Calculated properties

## hydroxylated monoclinic HfO2(-111), with 2.3 terminal OH and 2.3 bridging OH per nm², surface Hf atom (bonded to 6 O, and to N of the adsorbate; 1.5 Å below the adsorbate-free surface's top heavy atom) beside the adsorbed product of the step O-W(NtBu)2(NMe2)* + H2O → O-W(NtBu)2(OH)* + HNMe2 (earlier: W(NtBu)2(NMe2)2 binds at O-H and loses NMe2 as HNMe2), coverage 0.76 per nm²
r2SCAN ΔSCF on r2SCAN+rVV10 geometries results
remark: its lab check passed, but had no case like this; its calibration, in a metal, may not carry over; the product may have lower forms; less sure for a transition metal in a compound
Hf 4f7/2 binding energy (referenced to the vacuum level of the adsorbate-free surface, calibrated to one measured line): 21.55 eV